Calculated properties

| Compound | Symmetry | Theory | Remark | Magnetic moment [μ_B/atom] |
|---|---|---|---|---|
| Nb3BS | Cmcm | r2SCAN+rVV10 | - | 0.00 |
| Be2 Po1 Te1 | P3m1 | r2SCAN+rVV10 | - | 0.00 |
| Cs-Rh-Pb-Sn compound CsRhPbSn3 | Fmm2 | DFT-PBE | - | 0.00 |
| SnGeO4 | P21/c | r2SCAN+rVV10 | - | 0.00 |
| Sr2MnIrGe2 (strontium manganese iridium germanide) | P-4m2 | DFT-r2SCAN | - | 0.50 |
| Sr2ZnGe2O7 melilite | - | DFT-r2SCAN | - | 0.00 |
| KLiNb2O6 (potassium lithium niobium oxide) | P4mm | HSE06+D3 | - | 0.00 |
| KNiSn3 | I4mm | r2SCAN+rVV10 | - | 0.00 |
| TmCu2In | Fm-3m | DFT-r2SCAN | 4f moments left out | 0.00 |
| Ca2MgS3 | P2/m | DFT-r2SCAN | - | 0.00 |
| Ge1 Mg1 Te2 | P-3m1 | r2SCAN+rVV10 | - | 0.00 |
| Na2ZnO2 | Ibam | DFT-r2SCAN | - | 0.00 |
| Ba-La-Rh compound Ba2La2Rh7 | P-3m1 | DFT-PBE | - | 0.00 |
| Al1 H1 K1 Sb1 | Pmn21 | r2SCAN+rVV10 | - | 0.00 |
| AlWReO8 (aluminum tungsten rhenium oxide) | P3m1 | DFT-r2SCAN | - | 0.00 |
| Heusler ScAg2In | - | DFT-PBE | - | 0.00 |
| LaB2N3 | P6/mmm | HSE06+D3 | - | 0.00 |
| Cu4AuSc5O10 (copper gold scandium oxide) | P-1 | DFT-HSE06 | - | 0.00 |
| CsCaAl6Si2 (cesium calcium aluminum silicide) | P4/mmm | DFT-PBE | - | 0.00 |
| Li-Pd-Ga compound Li2PdGa | F-43m | r2SCAN+rVV10 | - | 0.00 |
| Ni2Cu5Zn4 | Immm | DFT-r2SCAN | - | 0.00 |
| RhPdGe2 | P21/c | DFT-r2SCAN | - | 0.00 |
| V3CrB4 | Amm2 | DFT-r2SCAN | - | 0.00 |
| Rb2NaPdF5 | I4mm | DFT-r2SCAN | - | 0.00 |
| F1 Rh1 Se1 | C2/m | r2SCAN+rVV10 | - | 0.00 |
| Cu2 Ge1 Se4 Sr1 | Ama2 | r2SCAN+rVV10 | - | 0.00 |
| LaGdAl2O6 (lanthanum gadolinium aluminum oxide) | R32 | DFT-r2SCAN | the magnetic order is undecided | 0.70 |
| CaZn25S26 (calcium zinc sulfide) | R3 | DFT-r2SCAN | - | 0.00 |
| NeArAs4O6 | P6/mmm | vdW-DF3-opt2 | - | 0.00 |
| Ca2YMg4Ge4 (calcium yttrium magnesium germanide) | Immm | DFT-r2SCAN | - | 0.00 |
| Cl2 Mo2 O5 | C2/m | r2SCAN+D4 | - | 0.00 |
| F2 O2 U1 | R-3m | r2SCAN+rVV10 | - | 0.00 |